1. Mo1 P3 Ta1 W1 (space group P-6m2), Cr substituting for Mo (Cr_{Mo}), 1 out of 6: rev-vdW-DF2 N(E) within ~0.4 eV of EF 0.447 states/eV per atom
2. Pt3Si (space group C2/m): optPBE-vdW N(E) within ~0.4 eV of EF 0.333 states/eV per atom
3. Mo8 Nb1 (space group I4/mmm): PBEsol N(E) within ~0.4 eV of EF 0.587 states/eV per atom
4. C3 Hf4 N2 Ta1 (space group Cm): r2SCAN+D3(BJ)-ATM N(E) within ~0.4 eV of EF 0.233 states/eV per atom
5. Co2 Fe3 Ni3 Pd4 (space group Pmm2), neutral Pd antisite on the Co site (Pd_{Co}) (next to 2 Co, 4 Fe and 6 Pd), supercell size: 48 atoms: N12 N(E) within ~0.4 eV of EF 0.917 states/eV per atom, degree of spin polarisation around EF -64.13 %, total magnetization of the cell 58.95 Bohr magnetons, largest on-site spin moment 2.937 Bohr magnetons
6. TaSe3 (tantalum triselenide) (space group P21/m), Au substituting for Ta (Au_{Ta}) (site 1 of 2), 1 out of 12: r2SCAN+SOC N(E) within ~0.4 eV of EF 0.240 states/eV per atom
7. D019 WIr3: HSE12s N(E) within ~0.4 eV of EF 0.456 states/eV per atom
8. Cu1 Ir4 (space group I4/m), Ag substituting for Ir (Ag_{Ir}), 25% Ag doping: HSE06 N(E) within ~0.4 eV of EF 0.679 states/eV per atom
9. S7 Se1 Ta1 W3 (space group Cm), neutral S interstitial (S_{i}), supercell size: 24 atoms: r2SCAN (remark: doubtful: the average over energy may be far from the value at the Fermi level itself, and can even change the other way) N(E) within ~0.4 eV of EF 0.212 states/eV per atom
10. Ga2 Mg6 Pt1 (space group P-62m), Cu substituting for Pt (Cu_{Pt}), 16.7% Cu doping: r2SCAN+rVV10 N(E) within ~0.4 eV of EF 0.325 states/eV per atom
11. filled skutterudite Co4SnSb12, neutral vacancy on the Co sublattice (V_{Co}), supercell size: 34 atoms: PBEsol N(E) within ~0.4 eV of EF 0.410 states/eV per atom
12. Hf1 Pd1 (space group Cmcm), Pt substituting for Pd (Pt_{Pd}), 1 out of 12: BEEF-vdW N(E) within ~0.4 eV of EF 0.730 states/eV per atom
13. Cu3 In4 Ni5 (space group P2/m), neutral vacancy on the Cu sublattice (V_{Cu}) (next to 2 Cu, 4 In and 6 Ni), supercell size: 24 atoms: PBEsol N(E) within ~0.4 eV of EF 0.526 states/eV per atom
14. Hf4 S4 Se3 Te1 (space group P3m1): TPSS N(E) within ~0.4 eV of EF 0.199 states/eV per atom
15. As1 Cu3 S4 (space group P-43m): PBEsol+D3 N(E) within ~0.4 eV of EF 0.397 states/eV per atom
16. Cu7 Ni5 (space group P3m1): LDA N(E) within ~0.4 eV of EF 0.965 states/eV per atom, degree of spin polarisation around EF -27.42 %, largest on-site spin moment 0.422 Bohr magnetons
17. Pt1 Rh2 (space group Pnma), neutral Rh antisite on the Pt site (Rh_{Pt}), supercell size: 24 atoms: BLYP N(E) within ~0.4 eV of EF 1.576 states/eV per atom
18. ZrHfPd2 (space group Cmmm): LDA N(E) within ~0.4 eV of EF 0.929 states/eV per atom
19. Au1 Ir1 La3 (space group Cmcm), neutral Ir antisite on the La site (Ir_{La}) (4-fold site), supercell size: 30 atoms: r2SCAN+SOC N(E) within ~0.4 eV of EF 0.818 states/eV per atom
20. Ag1 Al1 Mo5 Ru1 (space group Pmm2), neutral O in an interstitial position (O_{i}), supercell size: 32 atoms: vdW-DF3-opt2 N(E) within ~0.4 eV of EF 0.591 states/eV per atom
21. Bi2 Cu2 La1 O4 S2 (space group C2/m), Cl substituting for S (Cl_{S}), 1 out of 8: r2SCAN+D3(BJ) N(E) within ~0.4 eV of EF 0.275 states/eV per atom
22. C1 Se1 Sn1 Zn1 (space group I212121), As substituting for Se (As_{Se}), 12.5% As doping: PBEsol N(E) within ~0.4 eV of EF 0.162 states/eV per atom
23. Al4 Cu2 Fe1 (space group I4/mmm): r2SCAN+rVV10 N(E) within ~0.4 eV of EF 0.454 states/eV per atom
24. Ag3 Cl5 (space group C2/m): r2SCAN+rVV10 N(E) within ~0.4 eV of EF 0.380 states/eV per atom
25. Al2 Cu4 Ti1 Zn1 (space group P4/mmm), neutral Al antisite on the Zn site (Al_{Zn}), supercell size: 32 atoms: r2SCAN+D3(BJ)-ATM N(E) within ~0.4 eV of EF 0.377 states/eV per atom
26. As1 Ge5 La8 (space group I-4), neutral vacancy on the La sublattice (V_{La}) (site 1 of 2), supercell size: 28 atoms: r2SCAN+SOC N(E) within ~0.4 eV of EF 0.505 states/eV per atom
27. P3 Pd3 Sr2 (space group Immm), Ba substituting for Sr (Ba_{Sr}) (next to 6 P and 8 Pd), 1 out of 8: PBEsol N(E) within ~0.4 eV of EF 0.384 states/eV per atom
28. Ca1 Cu3 Se3 (space group R-3), Mg substituting for Ca (Mg_{Ca}), 1 out of 4: r2SCAN+rVV10 N(E) within ~0.4 eV of EF 0.609 states/eV per atom
29. In1 Nb15 (space group Pm-3m), neutral In antisite on the Nb site (In_{Nb}) (site 2 of 4), supercell size: 32 atoms: optB88-vdW N(E) within ~0.4 eV of EF 1.047 states/eV per atom
30. Al4 Mo1 Ti1 (space group I-4m2), neutral vacancy on the Al sublattice (V_{Al}) (next to 8 Al and 4 Ti), supercell size: 48 atoms: r2SCAN+SOC N(E) within ~0.4 eV of EF 0.576 states/eV per atom
31. As2 Rh2 Sr1 (space group P21/c), Y substituting for Sr (Y_{Sr}), 1 out of 8: PBEsol N(E) within ~0.4 eV of EF 0.468 states/eV per atom
32. Ba3 Mg1 Se8 Y3 (space group R-3m), P substituting for Se (P_{Se}) (6-fold site), 1 out of 16: HSE12s N(E) within ~0.4 eV of EF 0.154 states/eV per atom